Calculated properties

formula	case	theory	remark	core-level C 1s binding-energy shift (relative to C bonded to 3 H and Si in gaseous SiMe3(OMe)) [eV]
amorphous SiO2 with 4.1 OH groups/nm²	C atom (in C3H9OSi; bonded to 3 H and Si; one of 2 alike) of the adsorbed product of the step O-H* + SiMe3(OMe) → O-SiMe2(OMe)* + CH4, surface coverage 0.69 nm⁻²	HSE06 ΔSCF on r2SCAN+rVV10 geometries	not checked against measurements; one small patch, and a learned potential made the glass; the surface is metastable, as it has a lower form; the product may have lower forms	0.13